- TiRh2Zn [P4/mmm]: r2SCAN reflectance (450 nm) 49 %, reflectance (550 nm) 50 %, reflectance (633 nm) 54 %, reflectance (650 nm) 54 %
- SrPtSb [P-6m2]: r2SCAN+rVV10 reflectance (450 nm) 41 %, reflectance (550 nm) 40 %, reflectance (633 nm) 50 %, reflectance (650 nm) 51 %
- NaNi4P3 [P4/mmm]: r2SCAN reflectance (450 nm) 40 %, reflectance (550 nm) 39 %, reflectance (633 nm) 55 %, reflectance (650 nm) 58 %
- MnAuAl2 [P4/mmm]: r2SCAN reflectance (450 nm) 59 %, reflectance (550 nm) 59 %, reflectance (633 nm) 62 %, reflectance (650 nm) 62 %
- V4W3Mo4 [C2/m]: r2SCAN reflectance (450 nm) 57 %, reflectance (550 nm) 57 %, reflectance (633 nm) 59 %, reflectance (650 nm) 59 %
- LuAu3 [Pmmn]: r2SCAN reflectance (450 nm) 48 %, reflectance (550 nm) 61 %, reflectance (633 nm) 65 %, reflectance (650 nm) 65 %
- MgHfZr2C [P4/mmm]: r2SCAN reflectance (450 nm) 50 %, reflectance (550 nm) 46 %, reflectance (633 nm) 48 %, reflectance (650 nm) 50 %
- Ca2CuAuN [P21/m]: r2SCAN reflectance (450 nm) 40 %, reflectance (550 nm) 39 %, reflectance (633 nm) 34 %, reflectance (650 nm) 34 %
- ScZnGe2 [I4/mmm]: r2SCAN reflectance (450 nm) 58 %, reflectance (550 nm) 58 %, reflectance (633 nm) 56 %, reflectance (650 nm) 55 %
- Rb2K3BaBr6 [C2/m]: r2SCAN+rVV10 reflectance (450 nm) 4 %, reflectance (550 nm) 4 %, reflectance (633 nm) 4 %, reflectance (650 nm) 4 %
- Sr2Pt4ZnSb3 [P-4m2]: r2SCAN reflectance (450 nm) 47 %, reflectance (550 nm) 51 %, reflectance (633 nm) 51 %, reflectance (650 nm) 51 %
- Ca3NiGa3Si2 [P-62m]: r2SCAN reflectance (450 nm) 50 %, reflectance (550 nm) 60 %, reflectance (633 nm) 57 %, reflectance (650 nm) 56 %
- La2RuSn4 [Amm2]: r2SCAN reflectance (450 nm) 47 %, reflectance (550 nm) 49 %, reflectance (633 nm) 51 %, reflectance (650 nm) 51 %
- ScPd2Au [Pmmn]: r2SCAN reflectance (450 nm) 49 %, reflectance (550 nm) 47 %, reflectance (633 nm) 47 %, reflectance (650 nm) 46 %
- ScIrGa [P-62m]: r2SCAN reflectance (450 nm) 54 %, reflectance (550 nm) 41 %, reflectance (633 nm) 48 %, reflectance (650 nm) 53 %
- Rh3PtSn2 [Pmc21]: r2SCAN reflectance (450 nm) 49 %, reflectance (550 nm) 55 %, reflectance (633 nm) 57 %, reflectance (650 nm) 58 %
- ZrCuGeP [P4/nmm]: r2SCAN reflectance (450 nm) 46 %, reflectance (550 nm) 48 %, reflectance (633 nm) 50 %, reflectance (650 nm) 50 %
- LaNiSi2 [Cmcm]: r2SCAN reflectance (450 nm) 44 %, reflectance (550 nm) 46 %, reflectance (633 nm) 49 %, reflectance (650 nm) 49 %
- Rh3CuZn4 [I4/mmm]: r2SCAN reflectance (450 nm) 50 %, reflectance (550 nm) 57 %, reflectance (633 nm) 58 %, reflectance (650 nm) 59 %
- NbMn2Ni9 [P4/mmm]: r2SCAN reflectance (450 nm) 62 %, reflectance (550 nm) 62 %, reflectance (633 nm) 60 %, reflectance (650 nm) 59 %
- cubic FeGe: r2SCAN reflectance (450 nm) 49 %, reflectance (550 nm) 49 %, reflectance (633 nm) 51 %, reflectance (650 nm) 51 %
- ScMgIrPt [F-43m]: r2SCAN reflectance (450 nm) 46 %, reflectance (550 nm) 60 %, reflectance (633 nm) 67 %, reflectance (650 nm) 69 %
- Pt2As [P63/mmc]: r2SCAN reflectance (450 nm) 51 %, reflectance (550 nm) 60 %, reflectance (633 nm) 61 %, reflectance (650 nm) 62 %
- ScPdCuAl [F-43m]: r2SCAN reflectance (450 nm) 31 %, reflectance (550 nm) 45 %, reflectance (633 nm) 67 %, reflectance (650 nm) 68 %